DFT results

PBE0-D3(BJ) gives the gas-phase reaction SnH3(SMe) → SnH2 + MeSH (remark: not checked against measurements) an activation enthalpy at 298 K (one step) of 162.7 kJ/mol and an activation entropy at 298 K and 1 bar (one step) of 0 J/(mol K).
r2SCAN gives In-Zn-O in the amorphous phase, cation composition In:Zn = 1:3 (remark: a learned potential made the glass) a share of In atoms with coordination number 4 of 4 %, a share of In atoms with coordination number 5 of 50 % and a share of In atoms with coordination number 6 of 46 %.
ωB97M(2)//PBE0-D3(BJ) predicts that the gas-phase reaction TeH(OSiMe3) → TeH + OSiMe3 (remark: not checked against measurements; spin-orbit coupling is treated only roughly) has a bond dissociation enthalpy at 298 K of 265.9 kJ/mol.
PBEsol on r²SCAN geometries predicts that the I3 (T2) fault on the (0001) plane of Ge (space group P6₃/mmc, no. 194) (remark: not checked against measurements) has a fault energy of -81.2 mJ/m².